compound & space group & case & theory & remark & result \\
\hline
MoW$_2$Zr & P2/m, no. 10 & under +3% shear between [001] and [010] & PBE & - & average distance from each atom to its closest neighbor 2.753 Å; minimum first-shell distance around Zr 2.780 Å; largest Zr–ligand distance in the first coordination shell 2.866 Å \\
stumpflite (PtSb) & - & -2% equibiaxial strain in (0001) & PET-OMAD-S (machine-learned potential) & - & E$_{strain}$ 8.917 meV atom⁻¹; half-trace of the in-plane stress tensor (compression negative) -3.474 GPa \\
SnGeSi2O8 & Cmm2 & -0.8% biaxial strain in the (100) plane & PBEsol & - & conduction-band effective mass 0.32 m₀ \\
ordered Sn$_{0.5}$Si$_{0.5}$O$_2$ & P2, no. 3 & - & PBEsol & - & lowest zone-center optical phonon frequency (negative if imaginary) 62.21 1/cm \\
high-temperature tetragonal niobium oxyphosphate & - & under +6.75% shear between [001] and [100] & PBE & - & hole eff. mass (directional harmonic avg.) 2.198 m₀; E$_{strain}$ 6.357 meV atom⁻¹; τ$_{shear}$ 2.376 GPa \\
Sc$_2$YLuO$_6$ & P4/mmm, no. 123 & - & WC & doubtful: it includes the strain energy of another functional's geometry & formation energy from the elements -3.10 eV per atom \\
Al$_2$YLaO$_6$ & R32, no. 155 & +0.75% equibiaxial strain in (10-10) & PBE & - & volume 10.9 Å³/atom \\
VSeTe & P3m1, no. 156 & using the NbSeTe cell parameters & LDA & - & density of states within about 0.4 eV of the Fermi energy 0.714 states/eV per atom; DOS spin polarization near E$_F$ -17.66 %; largest local magnetic moment (spin contribution) 0.759 μB \\
SrLaScO4 & I4mm & - & PBEsol & - & calculated direct gap E$_g$,dir 3.285 eV \\
VReS4 & - & 2D slab, uniaxial Δa/a0 = +1.5%, with a the shortest lattice vector & r2SCAN & - & CBM depth below vacuum 4.71 eV \\
TiMg$_2$SiO$_6$ & R3, no. 146 & -3.6% [0001] uniaxial strain & PBEsol & - & lattice parameter a 4.955 Å; lattice parameter c 13.07 Å; ρ 3.953 g/cm^3; average distance from each atom to its closest neighbor 1.849 Å; minimum first-shell distance around Ti 1.884 Å; largest Ti–ligand distance in the first coordination shell 2.054 Å \\
lead indium niobate (Pb$_2$InNbO$_6$) & P4/mmm, no. 123 & - & HSE06@PBE & - & calculated energy band gap 2.74 eV \\
PbBaCs$_2$Cl$_6$ & P4/mmm, no. 123 & - & PBE & - & calculated direct gap E$_g$,dir 2.855 eV \\
Pt$_2$Fe$_3$ & I4/mmm, no. 139 & - & TPSS & - & magnetic moment 1.75 Bohr magnetons per atom \\
ZrCoBi & F-43m & +0.75% uniaxial strain along [110] & PET-OMAD-S (machine-learned potential) & - & lowest zone-center optical phonon frequency (negative if imaginary) 175.9 1/cm \\
PdPtSi$_2$ & Pmc2$_1$, no. 26 & under +3% shear between [010] and [100] & PET-OMAD-S (machine-learned potential) & - & E$_{strain}$ 3.064 meV atom⁻¹; τ$_{shear}$ 2.270 GPa \\
VWS2Se2 & - & 2D slab, uniaxial ΔL/L0 = +2% along the in-plane direction orthogonal to a shortest lattice vector & PBE & doubtful & work function Φ 5.81 eV \\
InScSi$_2$O$_7$ & C2, no. 5 & - & LDA & - & conduction-band effective mass 0.53 m₀ \\
Ga$_3$AsSb$_2$ & I-4m2, no. 119 & - & PBE0 & - & calculated energy band gap 1.29 eV \\
WTa$_4$C$_5$ & I4/m, no. 87 & +4.5% axial strain along [001] at fixed cross-section & PBEsol & - & calculated energy band gap 0.00 eV \\
AlTi$_2$N$_3$ & P-3m1, no. 164 & - & PET-OMat-S (machine-learned potential) & - & B$_0$ 260 GPa \\
HfGeSi$_2$O$_8$ & Imm2, no. 44 & -2% equibiaxial strain in (001) & PBEsol & - & hole eff. mass (directional harmonic avg.) 1.484 m₀; E$_{strain}$ 10.59 meV atom⁻¹; half-trace of the in-plane stress tensor (compression negative) -8.903 GPa \\
strontium stannate (SrSnO$_3$) & Cmmm, no. 65 & using the SrTiO$_3$ cell parameters & GLLB-SC & doubtful & hole eff. mass (directional harmonic avg.) 1.093 m₀ \\
AlGaYN$_3$ & Imm2, no. 44 & - & PBE & - & hole eff. mass (directional harmonic avg.) 0.423 m₀ \\